First-principles data

two-HF cleavage of the Si–C bond of Si(OH)F$_2$–CH$_2$SiH$_3$ in aqueous solution, a cluster model of either SiC or SiCO, 3 further explicit waters, etchant at 1 mol/L, its parts already together, associative path by PBE0-D3(BJ)/SMD//B3LYP-D4 (remark: this method missed its lab check) -> ΔG$_{RC}$ relative to isolated reactants (T = 25 °C) 24.0 kJ mol⁻¹, G$_{rel}$ of the 1st TS (Si–F formation with 4-fold H transfer, 25 °C, separated reactants as reference) 49.5 kJ mol⁻¹, Gibbs free energy of the first intermediate (adduct) relative to the separated reactants at 25 °C 27.8 kJ mol⁻¹, Gibbs free energy of TS2 (Si–F bond formation with H transfer) relative to the separated reactants at 25 °C 63.4 kJ mol⁻¹, second-intermediate free energy referenced to the free reactants (adduct, 25 °C) 48.3 kJ mol⁻¹, Gibbs energy of the third transition state relative to the separated reactants (Si-C breaks and 3 H transfers, 25 °C) 143.2 kJ/mol
monoclinic HfO2 (P21/c), C on O's site next to Zr on Hf's site, charge +3, spin 1/2, on the O site with 3 Hf at a mean 2.08 Å, about C1 symmetry, nucleus: O with 1 C at 1.40 Å and 3 Hf at 2.19 to 2.60 Å, 1.4 Å from the atom with the most spin by PBEsol on HSE06 geometries -> ¹⁷O Fermi contact term -4.73 MHz, anisotropic ¹⁷O hyperfine coupling constant b (A∥ = a + 2b) -15.2 MHz, ¹⁷O NQCC -7.37 MHz, net spin within the atom's Voronoi cell 0.100 electrons
a Si vacancy near the interface of Si4O5N2 on Si(001), 3.4 Å into the Si from interface 1, at a site bonded to 4 Si by HSE06 (remark: one site in one model) -> net spin magnetic moment in charge state -1 1 μ_B, shortest Si–Si internuclear distance across the vacancy with defect charge q = -1 2.70 Å, Hirshfeld spin on the main spin-bearing atom, Si, q = -1 0.48 μ_B
(110)-oriented silicon with hydrogen surface termination outside the reaction site, band of the Si-H stretch of SiH bonded to three Si (2 modes per cell) beside the reacting site before the step SiH2Cl2(g) → SiH2Cl* + Cl* (at two bonded surface atoms (bare Si and bare Ge)), 1.3 nm² cell by r²SCAN+rVV10 -> intensity-weighted mean harmonic frequency 2141 cm^-1, anharmonic wavenumber estimated from a Morse potential 2061 cm^-1, harmonic wavenumber ν̃ of the deuterated analogue (D instead of H) 1540 cm^-1
amorphous oxide with a metal composition of In:Ga:Zn = 10:1:1, O atom (bonded to 4 In; 3.55 Å from the defect) at an O vacancy with one H 2.7 Å away (charge -1; as H on metal; the missing O was bonded to 3 In; the metals nearest to the vacant site are Ga at 1.6 Å, In at 2.1 Å, In at 2.1 Å, In at 2.2 Å and In at 3.9 Å) by r2SCAN (remark: such values missed their lab check; a learned potential made the glass; it may ionize in a larger cell; metals trap two of the electrons, and in HSE06 such forms are almost never as stable as charge +1) -> ¹⁷O C_Q 2.51 MHz, η (EFG) 0.23
•Si≡Si3 defect near the Al$_2$O$_3$/Si(001) interface, 0.5 Å into the Si from interface 2, the lower (001) face of Si against Al2O3, total charge 0, reaction: Si-H → bare Si + H on a nearby anion by r2SCAN (remark: one path at one site in one model; only H's modes are counted; the same calculation in HSE06 missed its lab check) -> ΔZPE of the forward barrier for H -0.079 eV, zero-point energy correction to the forward activation energy, with deuterium -0.056 eV, ΔE$_{ZPE}$,rev (H) -0.172 eV, ZPE(transition state) − ZPE(final state) for deuterium -0.122 eV, ZPE correction to the reaction energy (H) 0.094 eV, ZPE correction to the reaction energy (D) 0.066 eV
fluorinated bixbyite In$_2$O$_3$(111) at a bridging F coverage of 3.4 nm⁻², F atom (in F5Mo; bonded to Mo; one of 3 alike) of reacted MoF6 (split into F5MoO (with O from the slab, on In) and F (on In)), coverage 0.56 per nm² by PBEsol ΔSCF on r²SCAN+rVV10 geometries (remark: not checked against measurements; other products may be lower; less sure, as electrons probably drifted into a level that the hole pulls down) -> chemical shift ΔE$_b$ of the fluorine 1s binding energy relative to fluorine bonded to molybdenum in MoF$_6$ vapour -1.96 eV
amorphous HfO2 and amorphous SiO2 between TiN(001) electrodes with 1.7 more O per nm², Ti atom (bonded to 5 N at 2.05 to 2.13 Å; 2.2 Å from the defect's centre; 4.2 Å into the electrode from the electrode's outer plane against the amorphous HfO2) at an N vacancy (4.2 Å into the electrode from the electrode's outer plane against the amorphous HfO2) in a stack by PBEsol ΔSCF on r²SCAN geometries (remark: atoms' shifts narrowly missed their lab check; one small model of the interface; the stack has a lower, rebuilt form) -> Ti 2p3/2 XPS peak position in binding energy (E$_F$ = 0, calibrated to one measured peak) 455.32 eV, Ti 2p core-level shift relative to the mean binding energy inside the defect-free electrode -0.26 eV, initial-state Ti 2p CLS vs. the mean electrode-interior line without the defect -0.30 eV, screening contribution to the Ti 2p binding-energy shift, referenced to the average inside the electrode of the defect-free stack 0.04 eV
CoH(PF3)4 adsorbed on Co/Si-terminated CoSi(100) precovered with 14.1 Si per nm², 1.56 nm² cell by rev-vdW-DF2 -> longest Co-P bond length in the adsorbate 2.08 Å, longest F-P bond length in the adsorbate 1.58 Å, Co-H bond length of the adsorbed species 1.52 Å
the reaction Hf(NH3)CpCl2* → Hf(NH2)CpCl2* + H* on Hf/N-terminated HfN(100) by r²SCAN+rVV10//rev-vdW-DF2 (remark: this method puts whole depositions too far uphill) -> ΔE of reaction with adsorbates at infinite separation -2.10 eV
the gas-phase reaction VO(OiPr)3 → VO(OiPr)2 + OiPr by a collision-limit estimate on ωB97M-V//PBE0-D3(BJ) (remark: not checked against measurements; unsure, as CCSD(T) disagrees) -> upper-limit estimate of log10(k$_∞$ / s⁻¹) at T = 200 °C -16.2, upper-limit estimate of log10(k$_∞$ / s⁻¹) at T = 300 °C -9.6, upper-limit estimate of log10(k$_∞$ / s⁻¹) at T = 400 °C -5.0
cubic ZrC (Fm$\bar{3}$m), Ir$_{C}$, rich limits set by the pure elements or spontaneous vacancies, ignoring other compounds by RPBE on r²SCAN geometries (remark: not checked against measurements) -> Ir impurity formation energy in the Zr-rich limit, referenced to bulk Ir 3.91 eV, Ir impurity formation energy in the C-rich limit, referenced to bulk Ir 4.79 eV
gaseous Co(CO)(NO)(py), name: carbonyl(nitrosyl)(pyridine)cobalt by binary-encounter-Bethe (BEB) theory on Hartree-Fock orbitals with an ωB97M-V threshold (remark: not checked against measurements; its ionization threshold is unsure; spin-contaminated) -> k$_{iz}$ (Maxwellian, T$_e$ = 2 eV) 8.1e-16 m³/s, k$_{iz}$ (Maxwellian, T$_e$ = 3 eV) 4.4e-15 m³/s, k$_{iz}$ (Maxwellian, T$_e$ = 5 eV) 2.3e-14 m³/s, k$_{iz}$ (Maxwellian, T$_e$ = 10 eV) 1.2e-13 m³/s
amorphous oxide with a metal composition of In:Ga:Zn = 4:1:1, In atom (bonded to 4 O and 1 H; to 5 O without the defect; 1.99 Å from the defect) at an O vacancy with one H 2.5 Å away (charge -1; as H on metal; the missing O was bonded to 4 In; the metals nearest to the vacant site are In at 1.9 Å, In at 2.0 Å, In at 2.0 Å, In at 2.4 Å and In at 3.7 Å) by HSE06 on r²SCAN geometries (remark: such values missed their lab check, which had only other elements; a learned potential made the glass; the structure isn't a minimum in HSE06; it may ionize in a larger cell; metals trap two of the electrons, and in HSE06 such forms are almost never as stable as charge +1; includes a lasting rearrangement of the glass) -> quadrupole coupling constant C_Q of ¹¹⁵In 296 MHz
GaN, Li$_{Ga}$-Ge$_{Ga}$ associate, net spin 1 μB at charge 0 and 0 μB at charge -1 by DD-r²SCAN (remark: such values missed their lab check) -> photoluminescence linewidth at 0 K for recombination of a conduction-band electron with the defect in charge state 0 0.48 eV
rutile GeO$_2$ (P4$_2$/mnm), V$_{O}$-As$_{Ge}$ associate, charge 0, spin 1/2, about Cs symmetry, nucleus: As with 5 O at 1.90 to 2.00 Å, part of the defect, 2.79 Å from the atom with the most spin by PBEsol on HSE06 geometries (remark: this charge is never the stable one) -> ⁷⁵As nuclear quadrupole coupling constant -89.7 MHz, net spin within the atom's Voronoi cell 0.088 electrons
planar-constrained hexagonal h-ZnO with 25% of the cations replaced by Cd, clamped to the wurtzite phase's (0001) plane at 0% biaxial strain, one quasi-random Zn36Cd12O48 cell by r²SCAN+rVV10 -> ECN of Zn 3.4, average bond length of Zn 1.928 Å, ECN of Cd 4.3, average bond length of Cd 2.175 Å, ECN of O 3.3, average bond length of O 1.968 Å
molybdenum at the coherent Ir(111)//Ru(0001) interphase boundary, one solute atom per 0.77 nm², matched at 1:1 surface cells, rotated by 0°, Ru strained by 0.5% and 0.5% by RPBE (remark: not checked against measurements; an idealized interface, with no sites tried inside the Ru) -> impurity segregation energy from substitutional solution in bulk iridium, energetically most favourable site (negative if bound) 0.16 eV
ZnO, Ag$_{Zn}$, in its lowest form at each charge by DD-r²SCAN (remark: not checked against measurements) -> lowest diagonal component of the elastic dipole tensor in its principal axes, for charge state +1 and a Fermi level at the valence band edge (positive if it swells the crystal) 5.0 eV, middle eigenvalue of the elastic dipole tensor, charge state +1, E$_F$ at the valence band maximum (positive for lattice expansion) 6.9 eV, P$_1$ in the +1 charge state for E$_F$ = E$_v$ (elastic dipole principal values ordered P$_1$ ≥ P$_2$ ≥ P$_3$, positive for dilatation of the crystal) 12.0 eV
clean Al(111), ordered monolayer of the amine C6H7N (R-NH2 → RNH2*, R = phenyl), 4.84 molecules per nm², 2 per cell by optB88-vdW on rev-vdW-DF2 geometries (remark: not checked against measurements; noisy by about 0.05 eV) -> Φ$_{bare}$ 4.21 eV
cubic SiC (F$\bar{4}$3m), interstitial C at the core of the pure-edge Lomer dislocation with Si core atoms, Burgers vector 1/2⟨110⟩, line along ⟨110⟩, glide plane (001), core structure: 5/7 ring, one defect per 12.3 Å of line by r2SCAN (remark: not checked against measurements; the crystal between the cell's cores is strongly sheared) -> ε(+2/+1) − E$_{VBM}$,bulk at the core 0.40 eV, ε(+1/0) − E$_{VBM}$,bulk at the core 0.91 eV, Fermi level above the bulk VBM at which the defect in the bulk changes between charge states +2 and +1 0.69 eV, Fermi level above the bulk VBM at which the defect in the bulk changes between charge states +1 and 0 1.31 eV
step SiICH$_3$* → CH$_3$* + SiI* on the (131) surface of C54-TiSi$_2$ (a < b < c) with Si/Ti termination by harmonic transition-state theory on RPBE//rev-vdW-DF2 -> log10 k$_f$(200 °C) in s⁻¹ -3.5, log10 k$_f$(300 °C) in s⁻¹ -0.7, log10 k$_f$(400 °C) in s⁻¹ 1.3, log10 of the reverse rate constant in s⁻¹ at 300 °C, per site at unit coverages -2.2
monoclinic ZrO$_2$ (P2$_1$/c), Nb$_{Zr}$-C$_{O}$ associate, charge 0, spin 1/2, on the O site with 4 Zr at a mean 2.21 Å, about C1 symmetry, nucleus: Zr with 6 O at 2.04 to 2.29 Å and 1 C at 2.38 Å, 2.38 Å from the atom with the most spin by DD-PBE0 on HSE06 geometries (remark: this charge is never the stable one) -> net spin within the atom's Voronoi cell 0.072 electrons
bilayer of α-In2Se3-type In2S3 (fourfold side down) on α-In2Se3-type In2S3 (fourfold side up) in AcBbA AbBcA stacking, under a vertical pressure of 1 GPa, sites lettered from the bottom, anions in capitals by LDA (remark: not checked against measurements; a layer's own planes slip at some shifts, so it may keep its form only by symmetry) -> energy (enthalpy) relative to AcBbA BcCaB stacking 140.91 meV per unit cell, interlayer spacing d (between the facing atomic planes) 3.454 Å
CdTe, Ti$_{Cd}$, net spin 1 μB at charge +1 and 2 μB at charge 0 by HSE06 -> ε(+/0) − E$_v$ 0.73 eV, E$_c$ − ε(+/0) 0.79 eV
clean (100) facet of the cubic polymorph of TaN (distorted structure), C atom (bonded to 3 H and N; C-N 1.45 Å) of intact adsorbed Sn(NMe2)4, coverage 0.65 per nm² by r²SCAN+rVV10 (remark: the thin slab distorts; the surface is metastable, as it has a lower form; at best metastable, as a reacted form is lower) -> shortest C–H bond 1.09 Å, longest C-H bond distance 1.10 Å, z − z(top heavy atom of the adsorbate-free surface) 5.6 Å
a-InGaZnO$_4$ at a low density of 5.53 g/cm³, O atom (of a hydroxyl; neighbours Ga at 1.90 Å (which has 5 O), Zn at 2.10 Å (4 O), Zn at 2.13 Å (4 O); H at 0.993 Å; 0.99 Å from the defect) at interstitial H (charge +1; as a hydroxyl; nearest metals Ga at 2.3 Å, Zn at 2.4 Å, Zn at 2.5 Å, Zn at 2.5 Å and Ga at 2.9 Å) by r²SCAN with a full core hole (remark: such values missed their lab check; a learned potential made the glass) -> O K-edge absorption onset shift relative to the same atom without the defect 2.00 eV, O K-edge XAS spectral centroid relative to that of the same atom in the absence of the defect 0.88 eV
H$_2$O(a) → OH(a) + H(a) on the Rh(211) surface with a preadsorbed oxygen density of 7.5 atoms/nm², 1.07 nm² cell by rev-vdW-DF2 -> breaking O-H bond distance at the TS 1.50 Å, magnitude of the imaginary frequency at the transition state in the rigid-slab approximation 704 cm^-1, q$_{ads}$(TS), net Bader charge -0.24 e, ZPE correction to the forward barrier -0.20 eV
SiH$_2$Cl$_2$/Ge(100)-(2×1) with SH and H on opposite ends of each dimer and every SH on the same side of the row, coverage 0.78 per nm², intact by r²SCAN+rVV10 -> deformation energy of the surface 0.01 eV, ΔE$_{def}$ of the adsorbate 0.01 eV, interaction energy of the deformed adsorbate and surface -0.40 eV, E$_{ads}$,nl (nonlocal dispersion part of the adsorption energy) -0.22 eV, change in zero-point energy upon adsorption 0.02 eV, highest harmonic wavenumber of the adsorbate 2311 cm^-1
bulk solid MgF$_2$ (P42/mnm), etch reaction MgF2(s) + 2 NMe3(g) → MgF2(NMe3)2(g) by ωB97M-V//r²SCAN+rVV10 (remark: only r2SCAN+rVV10 has a lab check's verdict) -> overall ΔE per removed atom 1.69 eV
[Cu(NO$_3$)$_3$(H$_2$O)$_2$]− in water, square pyramidal, doublet, ligand bound by 3 O; ligand, in any protonation state: nitrate by B3LYP-D4/C-PCM with no outer waters -> largest harmonic vibrational wave number ν̃ 3832 cm^-1
W in place of Hf at the 180° domain wall on (100) in polar orthorhombic (Pca21) HfO2, with the tetragonal pattern kept and the polar layers in register, charge +2, defect at (0, 0, 0) of the non-polar parent's cell, one defect per 51 Å² of wall by r²SCAN+rVV10 (remark: not checked against measurements; uncorrected for its images' field, which can attract the wall) -> absolute energy difference between the two domains 0.009 eV